Calculated properties

Formula & Symmetry & Case & Theory & Result & experiment \\
\hline
NaHoF4 & C2/c & - & r2SCAN0 & mass density 5.66 g cm⁻³ & - \\
LiIn$_3$AlP$_3$TeS & Imm2, orthorhombic & - & r2SCAN+rVV10 & mass density 4.22 g cm⁻³; energy above the convex hull of competing phases 51 meV/atom; crystal binding energy relative to isolated atoms 3.59 eV atom⁻¹ & - \\
LiPa2Ru4Sn & P4/mmm & - & r²SCAN & mass density 11.70 g cm⁻³; crystal binding energy relative to isolated atoms 5.70 eV atom⁻¹; DOS at E$_F$ 0.493 per eV per atom & - \\
Ag4Mn3PdO6 & C2/m & - & r²SCAN & mass density 7.47 g cm⁻³; energy above the convex hull of competing phases 81 meV/atom; crystal binding energy relative to isolated atoms 4.25 eV atom⁻¹; DOS at E$_F$ 0.32 per eV per atom & - \\
ordered Mg$_{2.5}$Zn$_{0.5}$SbAs & P3m1, trigonal & - & r²SCAN & mass density 4.22 g cm⁻³; energy above the convex hull of competing phases 40 meV/atom; crystal binding energy relative to isolated atoms 2.62 eV atom⁻¹ & - \\
aluminium antimonide (AlSb) & - & - & r²SCAN & mass density 4.19 g cm⁻³; energy above the convex hull of competing phases -270 meV/atom; crystal binding energy relative to isolated atoms 3.34 eV atom⁻¹ & density = 4218 kg/m³ (298 K), cohesive energy = 165 kcal/mol, or 3.58 eV per atom (zincblende) \\
Sc4Zr2Tc3Al3 & P-3m1 & - & r²SCAN & mass density 5.62 g cm⁻³; energy above the convex hull of competing phases 39 meV/atom; crystal binding energy relative to isolated atoms 5.19 eV atom⁻¹; DOS at E$_F$ 0.46 per eV per atom & - \\
K2FeAlO4 & I-4 & - & r2SCAN+U & mass density 3.09 g cm⁻³; energy above the convex hull of competing phases 36 meV/atom & - \\
Zr$_5$Al$_3$ & P$\bar{3}$m1, trigonal & - & r²SCAN & mass density 5.50 g cm⁻³; energy above the convex hull of competing phases 50 meV/atom; crystal binding energy relative to isolated atoms 5.30 eV atom⁻¹; DOS at E$_F$ 0.76 per eV per atom & Zr5Al3 (phase not stated): density = 5.392 g/cm³ (X-ray density) \\
hafnium mononitride (HfN) & P6$_3$/mmc, hexagonal & no spin & r²SCAN & mass density 13.77 g cm⁻³; crystal binding energy relative to isolated atoms 7.56 eV atom⁻¹; DOS at E$_F$ 0.10 per eV per atom & HfN (Fm-3m): density = 14 g/cm³, cohesive energy = 371 kcal/mol \\
Ag$_2$AuSn$_5$P$_6$ & I$\bar{4}$2m, tetragonal & - & r²SCAN & mass density 6.12 g cm⁻³; energy above the convex hull of competing phases 32 meV/atom; crystal binding energy relative to isolated atoms 3.31 eV atom⁻¹ & - \\
zinc iodate (Zn(IO$_3$)$_2$) & P2$_1$/c, monoclinic & - & r2SCAN+rVV10 & mass density 5.39 g cm⁻³; energy above the convex hull of competing phases 31 meV/atom; crystal binding energy relative to isolated atoms 3.06 eV atom⁻¹ & Zn(IO3)2 (phase not stated): density = 5.063 g/cm³ (278 K) \\
Cu$_5$Te$_4$ & P4mm, tetragonal & - & r²SCAN & mass density 7.10 g cm⁻³; energy above the convex hull of competing phases 20 meV/atom; crystal binding energy relative to isolated atoms 3.24 eV atom⁻¹; DOS at E$_F$ 0.43 per eV per atom & - \\
Ba6NiIn2 & P21/c & - & r²SCAN & mass density 4.41 g cm⁻³; energy above the convex hull of competing phases 81 meV/atom; crystal binding energy relative to isolated atoms 2.64 eV atom⁻¹; DOS at E$_F$ 0.61 per eV per atom & - \\
TiTa2W3Ru3Sn & P4/nmm & - & r²SCAN & mass density 14.48 g cm⁻³; crystal binding energy relative to isolated atoms 6.90 eV atom⁻¹; DOS at E$_F$ 0.618 per eV per atom & - \\
LaScGe & P4/nmm, tetragonal & - & r²SCAN & mass density 5.47 g cm⁻³; energy above the convex hull of competing phases 9 meV/atom; crystal binding energy relative to isolated atoms 4.77 eV atom⁻¹; DOS at E$_F$ 0.59 per eV per atom & - \\